Simulation summary

Formula & System & Functional & Remark & Mean length of the stretching bonds [Å] \\
\hline
α-cristobalite SiO2(101) with 4.9 single silanols per nm² & band of the O-H stretch of hydrogen-bonded OH bonded to Si (one mode per cell) at the reacting site after the step O-H* + Hf(OEt)4 → O-Hf(OEt)3* + EtOH, 1.6 nm² cell & rev-vdW-DF2 & the product may have lower forms & 1.011 \\